| compound | space group | method | elastic constant C44 [GPa] |
|---|---|---|---|
| Be$_{2}$HgS$_{3}$ | P6$_{3}$mc | MACE-MPA-0 (machine-learned potential) | 29.91 |